DFT results

Compound & Symmetry & Case & Functional & Remark & ΔE_sub [eV] \\
\hline
Ga2AsSb & P1 & Sn substituting for As (site 2 of 2), 1 in 8 & DFT-r2SCAN & - & 1.36 \\
MgPt2 & I41/amd & Al substituting for Mg, 1 in 8 & DFT-HSE06 & - & -0.66 \\
TcSrO3 & C2/m, no. 12 & indium at the technetium position, substitution level 1/6 & DFT-r2SCAN & - & 2.73 \\
Sr2CoTeO6 & P21/c & Cr substituting for Co, 1 in 4 & DFT-PBEsol & - & -2.21 \\
MgLaZn & P31m & Ga substituting for Zn (next to 6 La and 3 Mg), 1 in 9 & DFT-r2SCAN & - & -0.81 \\
CoOsF6 & R-3 & Cr substituting for Co, 1 in 4 & DFT-r2SCAN & doubtful: two programs disagree under PBEsol & -2.41 \\
Cu3AsS4 & P-43m, no. 215 & palladium at the arsenic position, substitution level 1/4 & DFT-r2SCAN & - & 0.09 \\
Sn3TaS8 & P-3m1, no. 164 & selenium at the sulfur position (site 4 of 4), substitution level 1/24 & rVV10 & - & 0.40 \\
Ga6PdPtBa2 & R-3m, no. 166 & mercury at the gallium position, substitution level 1/18 & DFT-HSE06 & - & 0.37 \\
C11b Cr2Al & I4/mmm & Lu substituting for Cr, 1 in 18 & MS1 & - & 2.56 \\
tetragonal perovskite strontium hafnate & - & tungsten at the hafnium position, substitution level 1/6 & WC & doubtful: it includes the strain energy of another functional's geometry & 5.66 \\
scheelite-type BaMoO4 & I41/a & Sb substituting for Mo, 1 in 8 & DFT-r2SCAN & - & 6.34 \\
Ba2InSbSe5 & P21 & Br substituting for Se (next to 1 In and 2 Sb), 1 in 20 & rev-vdW-DF2 & doubtful: it includes the strain energy of another functional's geometry & -0.29 \\
antiferrodistortive strontium titanate & - & barium at the strontium position, substitution level 1/8 & TPSS & doubtful: it includes the strain energy of another functional's geometry & 0.20 \\
Al2Ti5CN2 & R-3m, no. 166 & lead at the titanium position (next to 6 N), substitution level 1/20 & PET-MAD-S 1.6 (machine-learned potential) & - & 9.28 \\
GeBi4Te7 & P-3m1, no. 164 & bromine at the tellurium position (site 3 of 4), substitution level 1/21 & optB88-vdW & doubtful: it includes the strain energy of another functional's geometry & -0.37 \\
La4Ti3O12 & R-3 & Y substituting for La (6-fold site), 1 in 12 & DFT-PBEsol & - & 0.14 \\
ZnKAs & P-6m2, no. 187 & sulfur at the arsenic position, substitution level 1/12 & DFT (LDA) & doubtful: it includes the strain energy of another functional's geometry & -0.64 \\
TiPdTe4 & P-3m1 & Pb substituting for Ti, 1 in 4 & r2SCAN+SOC & doubtful: it includes the strain energy of another functional's geometry & 2.19 \\
rutile tin dioxide & - & molybdenum at the tin position, substitution level 1/8 & rSCAN & doubtful: it includes the strain energy of another functional's geometry & 0.04 \\
K2PbO2 (potassium plumbite) & P-1, no. 2 & fluorine at the oxygen position (site 1 of 4), substitution level 1/16 & r2SCAN+rVV10 & doubtful: it includes the strain energy of another functional's geometry & -1.20 \\
SrAl4O7 (strontium dialuminate) & C2/c, no. 15 & hafnium at the strontium position, substitution level 1/4 & TM & doubtful: it includes the strain energy of another functional's geometry & 5.02 \\
Sn3Rh4Ca2Sb & C222, no. 21 & bismuth at the tin position (4-fold site), substitution level 1/9 & optB88-vdW & doubtful: it includes the strain energy of another functional's geometry & 0.82 \\
FeLaCa2O6 & R-3, no. 148 & cobalt at the iron position, substitution level 1/4 & r2SCAN+rVV10 & not the ground state & 1.95 \\